HSE06 on r2SCAN geometries run on indium gallium oxide (amorphous, 3 In per 1 Ga), In atom (bonded to 6 O; 3.21 Å from the defect) at an O vacancy (charge +2; the missing O was bonded to 2 In and 1 Ga; nearest metals Ga at 2.1 Å, In at 2.5 Å, In at 2.7 Å, In at 3.1 Å and In at 3.2 Å) (remark: such values missed their lab check, which had only other elements; a learned potential made the glass) finished: quadrupole coupling C_Q of ¹¹⁵In = -208 MHz
r2SCAN meta-GGA run on indium zinc oxide (amorphous, 5 In per 1 Zn), In atom (bonded to 5 O and 1 H; to 6 O without the defect; 2.32 Å from the defect) at an O vacancy holding two H (charge 0; as two H on metals; the missing O was bonded to 3 In; nearest metals In at 2.0 Å, In at 2.3 Å, In at 2.5 Å, Zn at 2.9 Å and In at 3.4 Å) (remark: such values missed their lab check, which had only other elements; a learned potential made the glass) finished: quadrupole coupling C_Q of ¹¹⁵In = -300 MHz, field-gradient asymmetry η = 0.52
HSE06 on r2SCAN geometries run on indium zinc oxide (amorphous, 2 In per 1 Zn), In atom (bonded to 5 O; 3.82 Å from the defect) at interstitial H (charge +1; as a hydroxyl; nearest metals Zn at 2.4 Å, In at 2.5 Å, Zn at 2.5 Å, In at 2.9 Å and Zn at 3.1 Å) (remark: such values missed their lab check, which had only other elements; a learned potential made the glass) finished: quadrupole coupling C_Q of ¹¹⁵In = 345 MHz
r2SCAN meta-GGA run on a-InGaZnO (In:Ga:Zn = 3:2:1), In atom (bonded to 6 O; 3.93 Å from the defect) at interstitial H (charge -1; as a hydroxyl; nearest metals Ga at 2.4 Å, Ga at 2.5 Å, Zn at 2.5 Å, In at 2.7 Å and In at 2.7 Å) (remark: such values missed their lab check, which had only other elements; a learned potential made the glass; it may ionize in a larger cell; metals trap two of the electrons, and in HSE06 such forms are almost never as stable as charge +1) finished: quadrupole coupling C_Q of ¹¹⁵In = 110 MHz, field-gradient asymmetry η = 0.55
r2SCAN meta-GGA run on indium gallium oxide (amorphous, 2 In per 1 Ga), In atom (bonded to 5 O; 3.79 Å from the defect) at an O vacancy holding two H (charge +2; as one H on metal and a hydroxyl; the missing O was bonded to 2 In and 1 Ga; nearest metals Ga at 1.9 Å, In at 2.2 Å, In at 2.2 Å, In at 3.4 Å and In at 3.7 Å) (remark: such values missed their lab check, which had only other elements; a learned potential made the glass; the sign means little, as η is near 1) finished: quadrupole coupling C_Q of ¹¹⁵In = 355 MHz, field-gradient asymmetry η = 0.95
HSE06 on r2SCAN geometries run on amorphous In₂O₃ (a-In₂O₃), In atom (bonded to 6 O; 2.85 Å from the defect) at interstitial H (charge +1; as a hydroxyl; nearest metals In at 2.5 Å, In at 2.6 Å, In at 2.7 Å, In at 2.8 Å and In at 2.9 Å) (remark: such values missed their lab check, which had only other elements; a learned potential made the glass) finished: quadrupole coupling C_Q of ¹¹⁵In = -235 MHz